Computed values

formula; system; method; remark; result
amorphous SiO2 with 4.1 OH per nm²; "reaction [C2H3O2]* + TiCl4 → Cl* + [C2H3O2]TiCl3 at a full inhibitor layer of acetic acid (bound by AcOH + OH* → C2H3O2* + H2O; 3.4 per nm²), 1.45 nm² cell, gas at 10 Pa"; transition-state theory on HSE06-D3(BJ)//r2SCAN+rVV10; "not checked against measurements; an unconfirmed saddle; one patch of a glass that a learned potential made; the separated products may be too high; the slab has a lower form; with estimated vibrations"; "log10 of net reaction events per site per second at 150 °C, disregarding competing reactions -7.5; log10 of net reaction events per site per second at 250 °C, disregarding competing reactions -6.2; log10 of net reaction events per site per second at 350 °C, disregarding competing reactions -5.2"
β-Si₃N₄(0001) with 6.0 × 10¹⁴ cm⁻² OH and 6.0 × 10¹⁴ cm⁻² NH; "reaction O-[C4H12NSi]* + Ru(EtCp)2 → O-Ru(EtCp)* + [C4H12NSi]EtCp (Ru(EtCp)2 = bis(ethylcyclopentadienyl)ruthenium) at a full inhibitor layer of bis(dimethylamino)dimethylsilane (bound by SiMe2(NMe2)2 + H* → SiC4H12N* + C2H7N; 2.0 per nm²), less one molecule per cell,, 1.50 nm² surface unit cell, gas-phase pressure of 10 Pa"; transition-state theory on HSE06-D3(BJ)//r2SCAN+rVV10; "not checked against measurements; from a constrained structure, not a true saddle; the final products' energy is unknown; the slab has a lower form; with estimated vibrations"; "log10 of net reaction events per site per second at 150 °C, disregarding competing reactions -63.3; log10 of net reaction events per site per second at 250 °C, disregarding competing reactions -51.4; log10 of net reaction events per site per second at 350 °C, disregarding competing reactions -43.4"
amorphous Al₂O₃ with 7.2 OH/nm²; reaction O-H* + InCp → O-In* + CpH (InCp = (cyclopentadienyl)indium), 1.11 nm² surface unit cell, gas-phase pressure of 10 Pa; transition-state theory on optB88-vdW//r2SCAN+rVV10; "r2SCAN+rVV10 missed its lab check on sticking probabilities; one patch of a glass that a learned potential made; the adsorbed molecule has a nearly broken bond; the slab has a lower form"; "log10 of net reaction events per site per second at 150 °C, disregarding competing reactions 4.0; log10 of net reaction events per site per second at 250 °C, disregarding competing reactions 3.5; log10 of net reaction events per site per second at 350 °C, disregarding competing reactions 3.0; log10 of net reaction events per site per second at 450 °C, disregarding competing reactions 2.7"
bare TiN(100); reaction Mo(MeCp)(CO)2(NO) → O* + C8H7MoNO2* (Mo(MeCp)(CO)2(NO) = dicarbonyl(methylcyclopentadienyl)(nitrosyl)molybdenum), 1.16 nm² cell, gas at 10 Pa; transition-state theory on r2SCAN+rVV10; this method missed its lab check on sticking probabilities; "log10 of net reaction events per site per second at 150 °C, disregarding competing reactions 4.2; log10 of net reaction events per site per second at 250 °C, disregarding competing reactions 4.2; log10 of net reaction events per site per second at 350 °C, disregarding competing reactions 4.1; log10 of net reaction events per site per second at 450 °C, disregarding competing reactions 4.1"
amorphous HfO₂ with 6.7 OH/nm²; "reaction O-H* + HfCp(NMe2)3 → O-Hf(C5H5)(NMe2)2* + HNMe2 (HfCp(NMe2)3 = (cyclopentadienyl)tris(dimethylamido)hafnium) at a full inhibitor layer of pivalic acid (bound by tBuCOOH + OH* → C5H9O2* + H2O; 3.3 per nm²), less one molecule per cell,, 1.19 nm² surface unit cell, gas-phase pressure of 10 Pa"; transition-state theory on ωB97M-V//r2SCAN+rVV10; "not checked against measurements; one patch of a glass that a learned potential made; with estimated vibrations"; "log10 of net reaction events per site per second at 150 °C, disregarding competing reactions -18.5; log10 of net reaction events per site per second at 250 °C, disregarding competing reactions -16.3; log10 of net reaction events per site per second at 350 °C, disregarding competing reactions -14.8"
clean (110) surface of tungsten; "reaction HfCp(NMe2)3 → C11H22HfN3* + H* (by C-H scission; HfCp(NMe2)3 = (cyclopentadienyl)tris(dimethylamido)hafnium) at a full inhibitor layer of butanal (bound by butanal → C4H7O* + ½ H2; 4.0 per nm²), less one molecule per cell,, 1.48 nm² surface unit cell, gas-phase pressure of 10 Pa"; transition-state theory on r2SCAN+rVV10; "not checked against measurements; other bonds change too; with estimated vibrations"; "log10 of net reaction events per site per second at 150 °C, disregarding competing reactions 0.4; log10 of net reaction events per site per second at 250 °C, disregarding competing reactions -1.0; log10 of net reaction events per site per second at 350 °C, disregarding competing reactions -2.0"
clean (0001) surface of ruthenium; "reaction HfCp(NMe2)3 → Hf(C5H5)(NMe2)2* + NMe2* (HfCp(NMe2)3 = (cyclopentadienyl)tris(dimethylamido)hafnium) at a full inhibitor layer of diethyl sulfide (bound by Et2S → C2H5S* + C2H5*; 2.5 per nm²), 1.57 nm² surface unit cell, gas-phase pressure of 10 Pa"; transition-state theory on optB88-vdW//r2SCAN+rVV10; "not checked against measurements; from a constrained structure, not a true saddle; the inhibitors move aside, over an unknown barrier; the product can fall back, so it assumes a further step that takes 1 s; with estimated vibrations"; "log10 of net reaction events per site per second at 150 °C, disregarding competing reactions -32.8; log10 of net reaction events per site per second at 250 °C, disregarding competing reactions -30.5; log10 of net reaction events per site per second at 350 °C, disregarding competing reactions -28.8"